Simulation summary

Compound, System, Method, Remark, Closest Zn-Ru separation at the solute atom [Å], Closest Zn-C separation at the solute atom [Å], Q_Bader(Zn solute) [e], Voronoi volume of the Zn solute [Å^3]
Zn at the CSL interface of Ru(0001) with two graphene layers, "lowest-energy configuration, one solute atom per 0.82 nm² of interface, 13:16 surface-cell coincidence, in-plane rotation of 13.9°, in-plane strains of -1% and -1% in the graphene", r²SCAN+rVV10, "an idealized interface, with no sites tried inside the graphene", 2.62, 2.98, 0.31, 14.9